| compound | case | functional | remark | result |
|---|---|---|---|---|
| amorphous Si2N2O surface model with NH2, OH and NH groups at respective areal densities of 1.7, 3.4 and 3.4 nm⁻² | reaction O-H* + Si2H6 → O-SiH3* + SiH4, surface cell area 1.18 nm² | r2SCAN+rVV10 | one patch of a glass that a learned potential made; the slab has a lower form | dTS(H–Si) of the bond formed in the reaction 2.18 Å; dTS(Si–O) of the bond formed in the reaction 1.80 Å; O–H separation at the saddle point for the bond that breaks 1.05 Å; transition-state distance of the cleaved Si-Si bond 2.74 Å; lower bound for the imaginary normal-mode frequency of the first-order saddle point 421 cm⁻¹ |
| otherwise clean silicon (001)-2×1 surface with one phosphorus atom just beneath the site | reaction GeH3* → GeH2* + H* (decomposition of an adsorbed fragment; the group's H moves to a surface Si atom that is three or more bonds from its site, and its Ge atom bonds to a surface Si atom that is two bonds from its site) at the two atoms of one dimer (Si-GeH3 and Si-H), 2.36 nm² supercell | r2SCAN+rVV10 | a bare dimer is flat rather than buckled in some state; its electronic state is in doubt | d(H–Si) at the TS (bond formed) 1.69 Å; d(Ge–Si) at the TS (bond formed) 4.22 Å; transition-state interatomic distance of the Ge–H bond broken in the reaction 1.93 Å; lower bound on the size of the imaginary frequency along the reaction coordinate at the TS 769 cm⁻¹ |
| amorphous SiO2 with 4.1 OH per nm² | reaction O-H* + Si3H8 → O-SiH2(SiH3)* + SiH4, 1.45 nm² cell | r2SCAN+rVV10 | one patch of a glass that a learned potential made; the slab has a lower form | dTS(H–Si) of the bond formed in the reaction 2.13 Å; dTS(Si–O) of the bond formed in the reaction 1.84 Å; O–H separation at the saddle point for the bond that breaks 1.04 Å; transition-state distance of the cleaved Si-Si bond 2.78 Å; lower bound for the imaginary normal-mode frequency of the first-order saddle point 374 cm⁻¹ |
| Si(100)-(2×1), with one H on each dimer atom | reaction Si-H* + Si3H8 → Si-SiH2(SiH3)* + SiH4, 1.18 nm² cell | r2SCAN+rVV10 | - | dTS(H–Si) of the bond formed in the reaction 1.79 Å; Si-Si separation at the saddle point (bond formed in the reaction) 2.57 Å; Si–H separation at the saddle point for the bond that breaks 1.86 Å; transition-state distance of the cleaved Si-Si bond 2.52 Å; lower bound for the imaginary normal-mode frequency of the first-order saddle point 597 cm⁻¹ |
| otherwise H-covered 4H-SiC(000-1) with bilayer steps | reaction SiH3* → SiH2* + H* (decomposition of an adsorbed fragment; the group's H moves to a surface Si atom that is two bonds from its site) at two neighbouring atoms of a step's edge (Si-SiH3 and bare Si), 2.62 nm² cell | r2SCAN+rVV10 | - | d(H–Si) at the TS (bond formed) 1.84 Å; transition-state interatomic distance of the Si–H bond broken in the reaction 1.76 Å; lower bound on the size of the imaginary frequency along the reaction coordinate at the TS 1027 cm⁻¹ |
| Si(001)-(2×1), bare except at the reaction site | reaction SiH2* → SiH* + H* (decomposition of an adsorbed fragment; the group's H moves to a surface Si atom that is bonded to its site) bridging neighbouring atoms of two dimers in one row (Ge and Ge), 2.36 nm² supercell | r2SCAN+rVV10 | - | d(H–Si) at the TS (bond formed) 1.80 Å; transition-state interatomic distance of the Si–H bond broken in the reaction 1.71 Å; lower bound on the size of the imaginary frequency along the reaction coordinate at the TS 373 cm⁻¹ |